| formula | symmetry | case | theory | substitution energy [eV] |
|---|---|---|---|---|
| Au5Sn | R32 | Bi substituting for Sn, 1 in 4 | DFT-PBEsol | 0.67 |